DFT results

Within LDA, layered hexagonal phase of ZnO with a calcium cation fraction of 8.33%, constrained to stay flat (pinned to the wurtzite polymorph's (0001) surface mesh, biaxial in-plane strain of -1%, cation disorder from a single Zn44Ca4O48 SQS) (remark: not checked against measurements) is found to have an energy relative to the wurtzite film of 285.5 meV per formula unit.
Within r²SCAN, (Mg, Hf) co-doped layered hexagonal GaN with 16.7% Mg and 16.7% Hf on the cation sites, layers held flat (pinned to the wurtzite polymorph's (0001) surface mesh, biaxial in-plane strain of 0%, cation disorder from a single Ga32Mg8Hf8N48 SQS) (remark: not checked against measurements) is found to have an energy relative to the wurtzite film of 346.3 meV per formula unit.
layered hexagonal phase of AlN with an yttrium cation fraction of 33.3%, constrained to stay flat (pinned to the wurtzite polymorph's (0001) surface mesh, biaxial in-plane strain of -1%, cation disorder from a single Al32Y16N48 SQS) was studied in GGA-PBEsol (remark: not checked against measurements), where its energy relative to the wurtzite film equals 353.1 meV per formula unit.
(Mg, Hf) co-doped layered hexagonal AlN with 8.33% Mg and 8.33% Hf on the cation sites, layers held flat (pinned to the wurtzite polymorph's (0001) surface mesh, biaxial in-plane strain of -2%, cation disorder from a single Al40Mg4Hf4N48 SQS) was studied in LDA (remark: not checked against measurements), where its energy relative to the wurtzite film equals 450.0 meV per formula unit.
(Ca, Hf) co-doped layered hexagonal AlN with 8.33% Ca and 8.33% Hf on the cation sites, layers held flat (pinned to the wurtzite polymorph's (0001) surface mesh, biaxial in-plane strain of +3%, cation disorder from a single Al40Ca4Hf4N48 SQS) was studied in r²SCAN (remark: not checked against measurements), where its energy relative to the wurtzite film equals 187.6 meV per formula unit.
Within HSE06 on r2SCAN+rVV10 geometries, AlN in the flat-layer P6_3/mmc-type hexagonal structure (planarity imposed), cation sites 6.25% occupied by Hf and 2.08% vacant for charge neutrality (pinned to the wurtzite polymorph's (0001) surface mesh, biaxial in-plane strain of 0%, cation disorder from a single Al44Hf3N48 SQS) (remark: not checked against measurements) is found to have an energy relative to the wurtzite film of 351.1 meV per formula unit.
Within r2SCAN+rVV10, (Zn, Si) co-doped layered hexagonal GaN with 8.33% Zn and 8.33% Si on the cation sites, layers held flat (pinned to the wurtzite polymorph's (0001) surface mesh, biaxial in-plane strain of 0%, cation disorder from a single Ga40Zn4Si4N48 SQS) (remark: not checked against measurements) is found to have an energy relative to the wurtzite film of 553.4 meV per formula unit.
Within r²SCAN, (Ca, Zr) co-doped layered hexagonal AlN with 16.7% Ca and 16.7% Zr on the cation sites, layers held flat (pinned to the wurtzite polymorph's (0001) surface mesh, biaxial in-plane strain of +1%, cation disorder from a single Al32Ca8Zr8N48 SQS) (remark: not checked against measurements) is found to have an energy relative to the wurtzite film of 259.1 meV per formula unit.
Within r²SCAN, layered hexagonal phase of GaN with a lutetium cation fraction of 33.3%, constrained to stay flat (pinned to the wurtzite polymorph's (0001) surface mesh, biaxial in-plane strain of -1%, cation disorder from a single Ga32Lu16N48 SQS) (remark: not checked against measurements) is found to have an energy relative to the wurtzite film of 390.3 meV per formula unit.
layered hexagonal (held flat) Al0.75Sc0.25N with Zr on 6.25% of the cation sites and compensating vacancies on 2.08% of the cation sites (clamped to the wurtzite phase's (0001) plane at -1% biaxial strain, one quasi-random Al32Sc12Zr3N48 cell) was studied in r²SCAN (remark: not checked against measurements), where its energy relative to the wurtzite film equals 265.9 meV per formula unit.
Within r²SCAN, (Ca, Ti) co-doped layered hexagonal AlN with 8.33% Ca and 8.33% Ti on the cation sites, layers held flat (pinned to the wurtzite polymorph's (0001) surface mesh, biaxial in-plane strain of -2%, cation disorder from a single Al40Ca4Ti4N48 SQS) (remark: not checked against measurements) is found to have an energy relative to the wurtzite film of 528.4 meV per formula unit.